Ge(100)-(2×1), with one H on each dimer atom, etch step Br2(g) → Br (on a further H) + Br (on the site's own Ge and its neighbour Ge), with the surface's Ge-Ge (the named bond) and Ge-H parted, which frees HBr (the first reaction of Br2 near the Ge-Ge dimer bond of (*Ge)2(*GeH)GeBr), 1.28 nm² cell by r²SCAN+rVV10 => zero-point energy term ΔZPE in the reaction barrier from the adsorbed state -0.01 eV, ZPE correction to ETS (referenced to the separated reactants) 0.00 eV, vibrational zero-point correction to ΔE_ads of the unreacted molecule 0.01 eV, change in zero-point energy from the separated reactants to the product 0.02 eV
In-Ga-O in the amorphous phase (In:Ga at. ratio 1:2), O atom (bonded to 1 In and 3 Ga; to 1 In and 2 Ga without the defect; 3.81 Å from the defect) at an O vacancy holding one H (charge +1; as H on metal; the missing O was bonded to 1 In and 2 Ga; nearest metals Ga at 1.9 Å, In at 2.2 Å, Ga at 2.3 Å, Ga at 3.1 Å and Ga at 3.7 Å) by HSE06 on r²SCAN geometries (remark: such values missed their lab check; a learned potential made the glass) => ¹⁷O C_Q 2.78 MHz
Si₀.₅Ge₀.₅(100) passivated with OH on the Si end and H on the Ge end of every dimer, switching sides from one dimer to the next in the row, Ru atom (bonded to 4 O) of intact adsorbed RuO4, coverage 0.82 per nm² by r²SCAN on r²SCAN+rVV10 geometries (remark: one random arrangement of the alloy; at best metastable, as a reacted form is lower; a bond of the surface opens) => Ru Bader charge (ground state) 1.85 e
Ga₂O₃ in the amorphous phase, O atom (bonded to 3 Ga; 3.20 Å from the defect) at an O vacancy (charge 0; the missing O was bonded to 3 Ga; nearest metals Ga at 1.4 Å, Ga at 1.7 Å, Ga at 2.3 Å, Ga at 3.0 Å and Ga at 3.6 Å) by LAK on r²SCAN geometries (remark: such values missed their lab check; a learned potential made the glass) => ¹⁷O C_Q 4.66 MHz
pristine Si(100) in the p(2×2) buckled-dimer reconstruction after an uptake of 3.4 H atoms nm⁻², recoil ejection of H from the surface, kick along the outward normal to the H atom, which has 1 H-Si bond to the surface and is outermost, 1.18 nm² cell at 0 K, one trajectory after a recoil of 3.7 eV by r²SCAN molecular dynamics => normal component of the H kinetic energy after 2.14 fs 2.60 eV, normal component of the H kinetic energy after 4.94 fs 1.20 eV, normal component of the H kinetic energy after 9.13 fs 0.52 eV, normal component of the H kinetic energy after 15.1 fs 0.25 eV
Si(CH₃)(OH)₂–OSiH₃ + H₂F₃⁻(aq) (Si–O cleavage, low-k SiCOH cluster model), 3 further explicit waters, etchant at 1 mol/L, associative path by r²SCAN-D4/SMD//B3LYP-D4 (remark: this method missed its lab check) => Gibbs free energy of the product complex relative to the separated reactants at 25 °C -2.1 kJ/mol
Ga-Zn-O in the amorphous phase (Ga:Zn at. ratio 1:5), Zn atom (bonded to 4 O; 3.29 Å from the defect) at an O vacancy with one H 2.3 Å away (charge -1; as H on metal; the missing O was bonded to 1 Ga and 3 Zn; the metals nearest to the vacant site are Zn at 1.3 Å, Ga at 1.5 Å, Zn at 2.0 Å, Zn at 2.4 Å and Zn at 3.5 Å) by LAK on r²SCAN geometries (remark: such values missed their lab check; a learned potential made the glass; metals trap two of the electrons, and in HSE06 such forms are almost never as stable as charge +1) => ⁶⁷Zn quadrupolar coupling constant C_Q 13.5 MHz
cleavage of HI* to H* + I* on Ir(111) with a preadsorbed Cl adlayer of areal density 7.8 nm⁻², 1.03 nm² cell by harmonic transition-state theory on rev-vdW-DF2 (remark: this method missed its lab check on clean surfaces' barriers; the search may have missed a lower arrangement of the layer; any barrier to entering the layer is left out) => log10 of the unblocked reaction probability per gas-surface encounter at 300 °C (no blocking by the layer) -1.4
Ti₂AlN in P6₃/mmc, added Mo atom, having taken the site of one Al, which it pushed off by DFT (r2SCAN) => Mo site moment, m(Mo) 0 μ_B, trace of the relaxation volume tensor 13.5 Å3, d_min(Mo-Al) 2.58 Å, d_min(Mo-Ti) 2.78 Å
am-HfO₂ with a surface F concentration of 6.7 at./nm², N atom (bonded to 2 C and Hf; one of 2 alike) of intact adsorbed Hf(NMe2)4, coverage 0.84 per nm² by PBEsol ΔSCF on r²SCAN+rVV10 geometries (remark: not checked against measurements; one small patch, and a learned potential made the glass; the surface is metastable, as it has a lower form) => N 1s core-level shift with respect to N bound to 2 C and Hf in gas-phase Hf(NMe2)4 0.77 eV
hydroxylated α-Al₂O₃ (0001) facet with bridge-bonded OH at a surface concentration of 15.3/nm², C atom (bonded to 3 H and N; one of 8 alike) of intact adsorbed Zr(NMe2)4, coverage 0.73 per nm² by r²SCAN ΔSCF on r²SCAN+rVV10 geometries (remark: not checked against measurements) => C 1s BE shift relative to the average over 8 C atoms with 3 H and one N neighbor in free Zr(NMe2)4 molecules -1.21 eV, initial-state part of the C 1s shift (relative to C bonded to 3 H and N in gaseous Zr(NMe2)4, a mean over 8 such atoms) -0.31 eV, final-state contribution to the C 1s core-level binding-energy shift relative to C bonded to 3 H and N in gas-phase Zr(NMe2)4, averaged over 8 such atoms -0.90 eV
bilayer of GaSe-type GaInS2 (S-Ga-In-S from the bottom) on SnSe2 in AbC AccA stacking, sites lettered from the bottom, anions in capitals, strained to a common lattice by HSE06 on r²SCAN+rVV10 geometries (remark: not checked against measurements) => VBM energy at 0.22 of the Γ→M path referenced to the vacuum level above -6.746 eV, layer 1 contribution to the VBM (layers counted from the bottom) 100 %, layer 2 contribution to the VBM (layers counted from the bottom) 0.00 %, conduction band edge at M with respect to the vacuum level above the slab -5.336 eV, layer-projected weight of the conduction band minimum (CBM) on layer 1 from the bottom 97 %, layer-projected weight of the conduction band minimum (CBM) on layer 2 from the bottom 3 %
a 3-atom Ta cluster on monolayer MoSe2, unreacted with the surface by r²SCAN+rVV10 (remark: this method missed its lab check; rests on an intact structure that is metastable against reacting with the surface) => energy of the heaped or upright form relative to the flat-lying form 1.08 eV
interstitial O near the interface of Al2SiO5 on GaN(0001), 0.4 Å into the amorphous Al2SiO5 from interface 2, the N face, (000-1), of GaN against Al2SiO5, bonded to 1 H + 1 N at charge 0, bonded to 2 Al at charge -2 by TASK (remark: one site in one model; a metastable level in HSE06; includes a wider rearrangement of the stack; the defect moves or rebonds away from this site; the same calculation in HSE06 missed its lab check) => 0/-1 trap level above the GaN valence band edge 0.04 eV, -1/-2 trap level above the GaN valence band edge 0.07 eV
bare TiO₂ anatase (101), reaction SiCl4 → SiCl3* + Cl* (dissociative adsorption), 1.16 nm² cell by RPBE//r²SCAN+rVV10 (remark: r2SCAN+rVV10 missed its lab check on barriers; a barrierless path may exist) => Ea (from the adsorbed state) 0.45 eV, TS energy relative to isolated reactants 0.82 eV, ΔE‡_rev 0.71 eV, maximum cumulative rise in energy from any state to a later one on the reaction profile, net of any dips 0.82 eV
unsupported (100) nanosheet comprising 6 cationic layers of antipolar Pbca-Hf₀.₅Zr₀.₅O₂, indexed on a 10.0 × 5.2 × 5.1 Å cell, Hf and Zr in alternate planes, with 2 HCl taken up on each face per 27 Å² cell by one-shot HSE06 on r²SCAN+rVV10 orbitals and geometries (remark: not checked against measurements; sensitive to the arrangement of H; the k-mesh can miss a band edge) => average ionization potential of the two surfaces 8.68 eV, electron affinity referenced to the mean vacuum level of the two surfaces 3.81 eV, calculated VBM–CBM gap (counting any surface states) 4.86 eV
monoclinic ZrO2 in P21/c, C on O's site next to Mg on Zr's site, charge +1, spin 1/2, on the O site with 3 Zr at a mean 2.09 Å, about C1 symmetry, nucleus: Zr with 6 O at 2.02 to 2.33 Å and 1 C at 2.36 Å, 2.36 Å from the atom with the most spin by DD-PBE0 on HSE06 geometries (remark: this charge is never the stable one; the isotropic part lacks core polarization) => axial hyperfine parameter b of ⁹¹Zr (defined by A∥ = a + 2b) -6.78 MHz
4H-SiC in P6₃mc, P dopant on a Si site next to a Cl dopant on a C site, 4H polytype, charge +1, spin 1/2, on the hexagonal site of C and the hexagonal site of Si, about Cs symmetry, nucleus: Si with 3 C at 1.83 Å and 1 Cl at 2.46 Å, with the most spin by hybrid DFT (HSE06) (remark: the isotropic part lacks core polarization) => smallest-magnitude principal value of the ²⁹Si hyperfine tensor -55.6 MHz, median-magnitude eigenvalue of A(²⁹Si) -55.7 MHz, silicon-29 hyperfine interaction along the principal axis of strongest coupling -186 MHz
In-Zn-O in the amorphous phase (In:Zn at. ratio 1:3), metal atom (of those within 4 Å) whose 1s level changes most at interstitial H (charge +1) by LAK on r²SCAN geometries (remark: such values missed their lab check; a learned potential made the glass; some sites include a lasting rearrangement of the glass) => mean absolute ⁶⁷Zn quadrupolar coupling constant C_Q over 25 sites where that atom is Zn 27.4 MHz, minimum magnitude of the ⁶⁷Zn quadrupolar coupling constant C_Q over 25 sites where that atom is Zn 7.8 MHz, maximum magnitude of the ⁶⁷Zn quadrupolar coupling constant C_Q over 25 sites where that atom is Zn 57.5 MHz, 1σ width of the distribution of zinc-67 quadrupolar coupling (C_Q) magnitudes over 25 Zn sites 14.7 MHz, average of abs(C_Q) for zinc-67 over the 5 sites where it is bound to 3 O 50.7 MHz, average of abs(C_Q) for zinc-67 over the 20 sites where it is bound to 4 O 21.5 MHz
bare RuAl(110) surface, ordered monolayer of the carboxylic acid C7HF5O2 (R-COOH → RCOO* + ½ H2, R = pentafluorophenyl), 2.66 molecules per nm², 1 per cell by rev-vdW-DF2 (remark: this kind of calculation missed its lab check; r2SCAN+rVV10's magnetism here may be an artefact) => coating thickness t (highest atom of the surface before coating to highest atom of the monolayer, H ignored) 8.4 Å
Ti-doped polar orthorhombic ZrO₂ (Pca2₁) with Ti on 12.5% of cation sites, (111) film at 0% biaxial strain, one quasi-random Zr28Ti4O64 cell, uniform polarization reversal with oxygen crossing the cation planes, through Pbcm by DFT (r2SCAN) (remark: the same calculation in r2SCAN+rVV10 missed its lab check; real films switch at far lower fields) => Ec,int from the path's maximum slope, forward direction 12.2 MV/cm, intrinsic Ec from the steepest slope of the path (backward) 12.4 MV/cm
the reaction Ru(C6H6)(chd)* → Ru(C6H6)* + chd* on Ru(10-15), chd: 1,3-cyclohexadiene by r²SCAN+rVV10//rev-vdW-DF2 (remark: the same calculation in rev-vdW-DF2 missed its lab check; an adsorbate's ring lies on the surface, and has nearly left its metal; the barrier may be too low, as DFT didn't follow the whole path; DFT didn't follow the whole path) => energy barrier for the surface reaction from the adsorbed initial state 0.41 eV
HfN in Fm3̄m, freestanding 0.65-nm-thick (111)-oriented thin film, 5 atomic layers, both faces Hf-terminated by DFT (r2SCAN) (remark: this method missed its lab check on elements' work functions; magnetic here, unlike the bulk, perhaps spuriously) => WF 4.48 eV
amorphous indium gallium zinc oxide with an atomic ratio of In:Ga:Zn = 4:1:1, O atom (bonded to 4 In; 3.19 Å from the defect) at interstitial H (charge -1; as H on metal; nearest metals In at 1.8 Å, In at 3.1 Å, In at 3.4 Å, In at 3.5 Å and In at 3.5 Å) by DFT (r2SCAN) (remark: such values missed their lab check; a learned potential made the glass; usually not the lowest form at this charge; the sign means little, as η is near 1) => ¹⁷O C_Q -2.68 MHz, asymmetry parameter η of the electric field gradient tensor 0.98